Simulation summary

- K₂SCl₄Br₂ [I4/m, no. 87]: MS1 electron effective mass 0.64 m_0